Simulation summary

monoclinic (P21/c) ZrO2 with La on 6.25% of the cation sites and compensating vacancies on 1.56% of the O sites, stress-free, one quasi-random Zr30La2O63 cell | HSE06 (remark: not checked against measurements) | computed band gap (counting any defect levels): 5.0 eV
In,Nb-codoped polar orthorhombic HfO<sub>2</sub> (Pca2₁) with 3.12% In and 3.12% Nb on the cation sites, zero external stress, random alloy modelled by one Hf<sub>30</sub>InNbO<sub>64</sub> SQS | HSE06 on r2SCAN+rVV10 geometries (remark: not checked against measurements) | computed band gap (counting any defect levels): 4.6 eV
monoclinic P21/c Hf<sub>0.5</sub>Zr<sub>0.5</sub>O<sub>2</sub> co-doped with Gd (6.25%) and Ta (6.25%) on the cation sublattice, zero external stress, random alloy modelled by one Hf<sub>14</sub>Zr<sub>14</sub>Gd<sub>2</sub>Ta<sub>2</sub>O<sub>64</sub> SQS | r2SCAN+rVV10 (remark: not checked against measurements; 4f levels left out) | computed band gap (counting any defect levels): 4.0 eV
tetragonal (P42/nmc) HfO2 with Er on 6.25% of the cation sites and compensating vacancies on 1.56% of the O sites, clamped to the polar phase's (111) plane at -2% biaxial strain, in its own lowest orientation, one quasi-random Hf30Er2O63 cell | PBEsol (remark: not checked against measurements; the tetragonal cell is distorted, and is tetragonal only on average; 4f levels left out) | computed band gap (counting any defect levels): 4.3 eV